{"formula": "ErZrCo₂", "sg": "P4/mmm", "xc": "MS0", "total magnetic moment per atom [Bohr magnetons per atom]": 1.12}
{"formula": "MnIr₃O₈", "sg": "R3̄m", "case": "uniaxially strained by +1% along [112̄0]", "xc": "rev-vdW-DF2+SOC", "total magnetic moment per atom [Bohr magnetons per atom]": 0.20}
{"formula": "MnPt₉Au₂", "sg": "P4/mmm", "case": "ε_biax = +1.5% in the (100) plane", "xc": "r2SCAN+SOC", "total magnetic moment per atom [Bohr magnetons per atom]": 0.41}
{"formula": "BaSrCrNbO₆", "sg": "F4̄3m", "case": "AFM stacking of FM (001) layers", "xc": "PBEsol", "total magnetic moment per atom [Bohr magnetons per atom]": 0.00}
{"formula": "Ba₂ULi₂S₅", "sg": "C2/m", "xc": "optB88-vdW+U+SOC", "total magnetic moment per atom [Bohr magnetons per atom]": 0.16}
{"formula": "BaCoBi₂", "sg": "Cmcm", "case": "FM state", "xc": "r2SCAN", "total magnetic moment per atom [Bohr magnetons per atom]": 0.33}
{"formula": "Co₃Cu", "sg": "P6̄m2", "xc": "WC", "total magnetic moment per atom [Bohr magnetons per atom]": 1.16}
{"formula": "CePt₂Zn₃", "sg": "P6/mmm", "case": "-3% biaxial (0001) strain at constant perpendicular cell length", "xc": "PBEsol+SOC", "total magnetic moment per atom [Bohr magnetons per atom]": 0.01}
{"formula": "rhombohedral perovskite LaCrO₃", "case": "ε_biax = +1.5% in the (101̄0) plane", "xc": "mBJ", "total magnetic moment per atom [Bohr magnetons per atom]": 0.00}
{"formula": "La₆Mn₂InGaS₁₄", "sg": "P3", "case": "AFM stacking of FM (0001) layers", "xc": "HISS", "total magnetic moment per atom [Bohr magnetons per atom]": 0.00}
{"formula": "Mn₃Pt", "sg": "Pm3̄n", "case": "parallel spin configuration", "xc": "LDA", "total magnetic moment per atom [Bohr magnetons per atom]": 0.29}
{"formula": "FePd₄Ni₄", "sg": "C2/m", "case": "ε_biax = +2% in the (100) plane", "xc": "r2SCAN", "total magnetic moment per atom [Bohr magnetons per atom]": 0.88}
{"formula": "PtNi7", "sg": "P-6m2", "case": "+1% uniaxial strain along [11-20]", "xc": "PBEsol", "total magnetic moment per atom [Bohr magnetons per atom]": 0.60}
{"formula": "BaLaMn₂S₅", "sg": "P4/mmm", "case": "pressurized to 4 GPa", "xc": "PBEsol+SOC", "total magnetic moment per atom [Bohr magnetons per atom]": 0.79}
{"formula": "MnCoSn₂", "sg": "P6/mmm", "case": "parallel spin configuration", "xc": "HSE12s", "total magnetic moment per atom [Bohr magnetons per atom]": 0.57}
{"formula": "L12 Fe₃Ga", "sg": "Pm3̄m", "case": "uniaxially strained by +0.75% along [111]", "xc": "WC", "total magnetic moment per atom [Bohr magnetons per atom]": 1.75}